Calculated properties

| compound | symmetry | system | theory | result |
|---|---|---|---|---|
| β-gallium sesquioxide | - | Ga monovacancy paired with an Al-on-Ga substitution (V_{Ga}–Al_{Ga}), charge -1, spin 1, on the Ga site with 4 O at a mean 1.84 Å and the Ga site with 4 O at a mean 1.84 Å, about C2h symmetry, nucleus: Ga with 4 O at 1.82 to 1.88 Å, 3.23 Å from the atom with the most spin, mean of 4 alike | DFT-HSE06 | ⁶⁹Ga quadrupole coupling constant 15.3 MHz; asymmetry parameter of the electric-field-gradient (EFG) tensor 0.60; net spin within the atom's Voronoi cell -0.001 electrons |
| gallium mononitride (GaN) | - | N self-interstitial (N_{i}), charge 0, spin 1/2, about Cs symmetry, nucleus: Ga with 4 N at 1.90 to 1.93 Å, 1.9 Å from the atom with the most spin | r²SCAN on HSE06 geometries | ⁶⁹Ga quadrupole coupling constant 13.2 MHz; net spin within the atom's Voronoi cell 0.003 electrons |
| InGaZnO4 | No. 10 | substitutional Tc on the Ga site, Ga and Zn ordered in rows, charge +2, spin 1, about Cs symmetry, nucleus: Ga with 4 O at 1.85 to 1.90 Å, 3.26 Å from the atom with the most spin | r²SCAN on HSE06 geometries | ⁶⁹Ga quadrupole coupling constant 9.19 MHz; net spin within the atom's Voronoi cell 0.007 electrons |